Simulation summary

At the HSE06 hybrid DFT level, Ta2VSnSe8 (space group P3m1, trigonal) (uniaxial strain ε = -1% along [11-20]) shows a largest spin moment on one atom of 1.705 μB.

According to r2SCAN meta-GGA, K2AgMnBr6 (space group C2/m, monoclinic) (ferromagnetic (001) planes stacked antiferromagnetically) has a largest spin moment on one atom of 4.059 μB and an energy relative to the ferromagnetic start of 55.64 meV per Mn atom.

At the B3PW91 level, Mn2Cl2BrI (space group Cm) (spins parallel) shows a largest spin moment on one atom of 4.562 μB.

At the TASK level, Cu2MnSiSe4 (space group Pmn2_1, orthorhombic) shows a largest spin moment on one atom of 4.397 μB.

According to HSE06 hybrid DFT, ordered Ba0.5Sr0.5Cr2O4 (space group P-31m, trigonal) has a largest spin moment on one atom of 2.914 μB.

According to DFT-LDA, CeIr3B (space group Pm-3m, cubic) has a largest spin moment on one atom of 0.053 μB.

When RbVBr3 (P63/mmc) is measured, the ordered moment is 1.53 μB (for V, neutron diffraction). According to HSE06 hybrid DFT, RbVBr3 (space group P63/mmc) has a largest spin moment on one atom of 2.673 μB.

According to M11, MnS6F2 (space group C2/m, monoclinic) (-2.4% biaxial strain parallel to (010)) has a largest spin moment on one atom of 4.780 μB.

According to r2SCAN+D3(BJ), HfTiVS6 (space group P3m1) has a largest spin moment on one atom of 1.264 μB.

At the MS2 level, SrCaFeN2 (space group C2/m) (-2.25% uniaxial strain along [100]) shows a largest spin moment on one atom of 2.662 μB.

At the HSE06 hybrid DFT level, YbRuO3 (space group Pnma, orthorhombic) shows a largest spin moment on one atom of 0.974 μB.

At the DFT (PBEsol) level, ZnCrO2 (space group Cmmm, orthorhombic) (remark: doubtful: the result may have an error that comes from the set-up or the analysis) shows a largest spin moment on one atom of 3.011 μB.

According to TASK, RbCrTe2 (space group C2/c, monoclinic) has a largest spin moment on one atom of 3.473 μB.

According to HSE12s, Zr2FeN (space group P6_3/mmc, hexagonal) has a largest spin moment on one atom of 2.655 μB.

According to AM05, Cs2NaMnH6 (space group P-3m1, trigonal) has a largest spin moment on one atom of 1.590 μB.

According to DFT (PBEsol), AgMnInTe3 (space group Cm, monoclinic) (spiral order, spins rotating in 120° steps) has a largest spin moment on one atom of 4.072 μB and an energy relative to the parallel start of -65.09 meV per Mn atom.